formula	symmetry	case	theory	remark	result
non-crystalline In-Ga oxide of metal composition In:Ga = 1:1	-	In atom (bonded to 5 O at 2.08 to 2.33 Å), pristine, quenched model 6	r²SCAN	such values missed their lab check, which had only other elements; a learned potential made the glass	quadrupole coupling C_Q of ¹¹⁵In -180 MHz; field-gradient asymmetry η 0.56
aqueous oxidation of the Ge-H bond of GeH2(GeH3)-H (a cluster model of germanium) by peracetic acid with HF	-	3 more explicit waters, c(etchant) = 1 mol/L, etchant preassembled, oxidation in one step	ωB97M-V/SMD//B3LYP-D4	this method missed its lab check	Gibbs energy of the reactant complex relative to the separated reactants (25 °C) 25.0 kJ/mol; Gibbs energy of the product complex relative to the separated reactants (25 °C) -360.8 kJ/mol
P6₃mc phase of InN with 2.78% of its indium atoms replaced by carbon (8.9×10²⁰ cm⁻³)	-	supercell with periodic neutral dopants, lattice constants from r2SCAN for the undoped host, m site, no spin-orbit	HSE06 on r2SCAN geometries	this method missed its lab check	rise of the absorption edge (undoped host with as many electrons in rigid bands) 1.732 eV; optical effective mass (undoped host with as many electrons in rigid bands) 0.383 m_e; unscreened plasma energy (undoped host with as many electrons in rigid bands) 1.79 eV
polar Pca2_1 ZrO2(111) slab between the (0001) faces of two ruthenium electrodes shorted together	-	6 cation planes thick, hcp Ru strained to fit the film, abrupt single-domain model, polarization counted from cubic fluorite, with 1 O added for each outermost cation at its top interface, polarized away from the top interface	RPBE on r2SCAN+rVV10 geometries	not checked against measurements; includes any change in the interface's reconstruction	energy change from the stoichiometric interface (relative to O2 at 0 K, uncorrected) -1.85 eV per O added
isolated slab with 6 metal-atom layers built from bulk antipolar Pbca HfO2 in the (001) orientation	-	indexing cell: 10.0 × 5.2 × 5.0 Å, surfaces: bare, defects per 52 Å² cell: 2 Al_Hf and 1 V_O, dopant position: second cation layer	r2SCAN+rVV10	not checked against measurements; includes a move of the O vacancy to the surface	mean change on doping in the bond vectors of cation layer 1 (counted from the face near the dopants) 0.62 Å; mean change on doping in the bond vectors of cation layer 2 (counted from the face near the dopants) 0.62 Å; mean change on doping in the bond vectors of cation layer 3 (counted from the face near the dopants) 0.14 Å; mean change on doping in the bond vectors of cation layer 4 (counted from the face near the dopants) 0.02 Å; mean change on doping in the bond vectors of cation layer 5 (counted from the face near the dopants) 0.01 Å; mean change on doping in the bond vectors of cation layer 6 (counted from the face near the dopants) 0.01 Å
Ir(CO)3* fragmentation step giving Ir(CO)2* + CO* on an Ir(100) slab	-	-	optB88-vdW//rev-vdW-DF2	the same calculation in rev-vdW-DF2 missed its lab check	activation barrier from the adsorbed reactant 0.10 eV
a single Mn adatom on Nb(110)	-	-	r2SCAN+rVV10	this method missed its lab check on barriers	hopping diffusion barrier in the easiest direction 0.217 eV
amorphous multicomponent oxide with In, Ga and Zn cations in a mole ratio of 2:1:3	-	In atom (bonded to 6 O; 2.31 Å from the defect) at an O vacancy with one H 3.7 Å away (charge +1; as H on metal; the missing O was bonded to 3 In and 2 Zn; the metals nearest to the vacant site are Zn at 2.2 Å, In at 2.2 Å, In at 2.3 Å, In at 2.5 Å and Zn at 2.5 Å)	LAK on r2SCAN geometries	such values missed their lab check, which had only other elements; a learned potential made the glass	quadrupole coupling C_Q of ¹¹⁵In -127 MHz
amorphous SiO2 surface with a free OH density of 1.4 nm⁻²	-	one impact of a neutral 5 eV Cl atom, incident along the normal, aimed at a point 0.1 Å from the highest Si atom, on a line that passes 1.28 Å from O at the top and 1.96 Å from H 0.1 Å above the top, slab at 0 K	r2SCAN molecular dynamics	not checked against measurements; one trajectory, not a mean; a learned potential made the glass	number of the slab's bonds left broken 0.00
alpha-Al2O3	-	pair made of substitutional Y on the Al site and substitutional Y on the Al site, charge -1, spin 1/2, about C1 symmetry, nucleus: Y with 7 O at 2.08 to 3.05 Å, part of the defect and with the most spin	PBEsol on HSE06 geometries	-	net spin on the atom (in its Voronoi cell) 0.250 electrons
solid Cu(C5H2F7N2)2 (C5H2F7N2 has SMILES N=C(C(F)=C([NH-])C(F)(F)F)C(F)(F)F)	-	molecular crystal, space group P42/n, 4 formula units per primitive cell	r2SCAN-D4//rev-vdW-DF2	the same calculation in rev-vdW-DF2 missed its lab check on differences between like compounds; melting and decomposition are ignored; this method overstates metal-organics' vapor pressures, on average over tenfold	log10 of the vapor pressure in Pa (25 °C) -3.7; log10 of the vapor pressure in Pa (75 °C) -0.8; log10 of the vapor pressure in Pa (125 °C) 1.3; log10 of the vapor pressure in Pa (175 °C) 3.0; sublimation temperature at a vapor pressure of 1 Torr 421 K
MgZn7Se8	F-43m, cubic	substitutional Ta on the Mg site, ordered phase of the alloy	r²SCAN	-	distance from the Ta atom to its nearest neighbour, Se (charge +3) 2.41 Å; displacement of the Ta atom from the lattice site (charge +3) 0.02 Å; distance from the Ta atom to its nearest neighbour, Se (charge +2) 2.46 Å; displacement of the Ta atom from the lattice site (charge +2) 0.02 Å; distance from the Ta atom to its nearest neighbour, Se (charge +1) 2.52 Å; displacement of the Ta atom from the lattice site (charge +1) 0.01 Å
TiAl3	I4/mmm, tetragonal	substitutional Rh on the Ti site	PBEsol on r2SCAN geometries	not checked against measurements	solution energy (against bulk Rh and bulk Ti) -0.08 eV
amorphous InGaZnO4 with 6.9 OH per nm²	-	band of the Zr-Cl stretch of Cl bonded to Zr (one mode per cell) at the reacting site before the step O-ZrCl3* + H2O → O-ZrCl2(OH)* + HCl (earlier: ZrCl4 binds at O-H and loses Cl as HCl), 1.2 nm² cell	r2SCAN+rVV10	one small patch, and a learned potential made the glass; other bonds also changed, which the equation doesn't show	mean length of the stretching bonds 2.349 Å; Cartesian force constant between the bond's two atoms (along the bond) 14.2 eV/Å²
4H-SiC	-	substitutional Ir on the Si site, 4H polytype, charge -2, spin 3/2, on the hexagonal site of Si, about C3v symmetry, nucleus: C with 4 Si at 1.87 to 1.90 Å, 4.8 Å from the atom with the most spin, mean of 3 alike	PBEsol on HSE06 geometries	-	isotropic ¹³C hyperfine coupling a 4.47 MHz; axial ¹³C hyperfine coupling b (A∥ = a + 2b) 0.41 MHz; net spin on the atom (in its Voronoi cell) 0.013 electrons
AlN	-	substitutional Cd on the Al site, charge 0, spin 1/2, about C3v symmetry, nucleus: Al with 4 N at 1.89 to 1.92 Å, 7.14 Å from the atom with the most spin	HSE06	the isotropic part lacks core polarization	isotropic ²⁷Al hyperfine coupling a 1.73 MHz; axial ²⁷Al hyperfine coupling b (A∥ = a + 2b) 0.47 MHz
a 3-atom Nb cluster on bare Ge(100), with buckled dimers (p(2×2))	-	lowest form found, unreacted with the surface	PBEsol	the same calculation in r2SCAN+rVV10 missed its lab check; may include a change of the surface itself; an atom lies within the surface; rests on an intact structure that is metastable against reacting with the surface; the program warned about an electronic state; the flat form isn't level	energy to detach one atom as an isolated adatom 0.85 eV
bare monoclinic ZrO2(001)	-	ordered monolayer of the carboxylic acid C19H38O2 (R-COOH → RCOO* + H*, R = octadecyl, H* on a surface anion)	BEEF-vdW on rev-vdW-DF2 geometries	not checked against measurements; the surface may rebuild to a lower form; a small difference, which magnifies errors; at one density or more, includes a rearrangement of the surface	reaction energy per added molecule (on going from 2.48 to 3.73 per nm², negative if favourable) -2.6 eV
GaN	-	substitutional Co on the Ga site, q = +2	r²SCAN	-	distance from Co to N (the 4 nearest N) 1.82 Å; stretching force constant between Co and N (the 4 nearest N) 10.3 eV/Å²
amorphous Ga-Zn oxide (Ga:Zn = 1:1)	-	Ga atom (bonded to 5 O; 3.98 Å from the defect) at an O vacancy (charge +2; the missing O was bonded to 4 Zn; nearest metals Zn at 2.3 Å, Zn at 2.5 Å, Zn at 2.7 Å, Zn at 2.7 Å and Ga at 3.3 Å)	r²SCAN	such values missed their lab check; a learned potential made the glass	quadrupole coupling C_Q of ⁷¹Ga 12.7 MHz; field-gradient asymmetry η 0.55
Pd2Si	P-62m, hexagonal	B interstitial defect, p(B2H6) = p(H2) = 1 bar, assuming no compound formation	RPBE on rescaled r2SCAN geometries	not checked against measurements	log10 of the solubility in B atoms per host atom (100 °C) -7.4
first-order saddle point on the gas-phase protolysis pathway from Nb(CH3)3Cl2 + CH3OH to Nb(CH3O)(CH3)3Cl + HCl	-	reaction path with spin multiplicity 1	ωB97X-D3(BJ)	-	magnitude of the imaginary frequency 705 cm-1; total Hirshfeld charge on the first reactant's atoms -0.06 e
Ru(EtCp)2 adsorbed on fluorinated bixbyite Y2O3(111), with 3.1 bridging F per nm²	-	molecular adsorption, coverage 0.52 nm⁻²	r2SCAN+rVV10	-	net Bader charge on the adsorbate 0.00 e; vacuum level shift on adsorption -0.40 eV
alpha-quartz GeO2	P3_121, trigonal	pair made of a vacancy on the O sublattice and a H interstitial defect, q = -1	r²SCAN	the vacancy's electrons may be shared out unevenly	Bader charge of O (one atom 0.1 Å from the defect's centre) -1.31 e; Bader charge of Ge (mean over 2 atoms 2.0 Å from the defect's centre) 2.06 e; Bader charge of O (mean over 2 atoms 2.6 Å from the defect's centre) -1.27 e; Bader charge of O (mean over 2 atoms 2.7 Å from the defect's centre) -1.26 e; Bader charge of Ge (mean over 2 atoms 3.0 Å from the defect's centre) 1.79 e; Bader charge of O (mean over 2 atoms 3.3 Å from the defect's centre) -1.27 e